Simulation summary

The (001) face of tetragonal LaIr2Ge2 (P4/nmm) (outermost layer La, subsurface Ir) was studied in r²SCAN, where its work function equals 1.89 eV.
Within r²SCAN, the (101) face of tetragonal WNi6Ga (P4/mmm) (outermost layer 2 Ni, subsurface WNi) is found to have a work function of 4.78 eV.
Within r²SCAN, the (10-14) face of hexagonal YZnGe (P63/mmc) (outermost layer Zn, subsurface Ge, Ge, Zn and 4 Y) is found to have a work function of 3.95 eV.
Within r²SCAN, the (110) surface of A15 Nb3Ga (Pm-3n) (ending in half a plane of Ga over Nb) is found to have a work function of 4.34 eV.
Within r²SCAN, the (111) face of double perovskite Ba2NiOsO6 (outermost layer Ni, subsurface BaO3) is found to have a work function of 3.40 eV.
The (103) face of tetragonal CaNi2Ge2 (I4/mmm) (outermost layer Ni, subsurface Ge) was studied in r²SCAN, where its work function equals 3.95 eV.
Within r²SCAN, the (001) face of monoclinic V5Mo2 (C2/m) (outermost layer half a layer of V, subsurface Mo) is found to have a work function of 3.85 eV.
Within r²SCAN, the (001) face of orthorhombic BaCaAu3 (Cmcm) (outermost layer BaCaAu3, subsurface BaCaAu3) is found to have a work function of 3.05 eV.
The (001) surface of TiV2C (Cmcm) (ending in half a plane of V over V) was studied in r²SCAN, where its work function equals 3.98 eV.
The (001) face of tetragonal CaAu2Si2 (I4/mmm) (outermost layer Si, subsurface 2 Au) was studied in r²SCAN, where its work function equals 4.62 eV.
Within r²SCAN, the (10-11) face of rhombohedral CrGa (R-3m) (outermost layer 2 Ga, subsurface CrGa2) is found to have a work function of 4.52 eV.
Within r²SCAN, the (10-11) face of rhombohedral LaNi2Si (R-3m) (outermost layer Si, subsurface Ni) is found to have a work function of 4.37 eV.
The (010) surface of CaPtP (Pmc21) (ending in P over Ca) was studied in r²SCAN, where its work function equals 4.08 eV.
Within r²SCAN, the (10-10) surface of Sr2PtGa3 (P-6m2) (ending in 2 Ga over PtGa) is found to have a work function of 4.04 eV.
The (101) face of tetragonal Ba2Ti2Fe2As4O (I4/mmm) (outermost layer As, subsurface Fe) was studied in r²SCAN, where its work function equals 3.21 eV.
Within r²SCAN, the (10-11) surface of SrPdCuAl (R3m) (ending in half a plane of Al over Cu) is found to have a work function of 3.86 eV.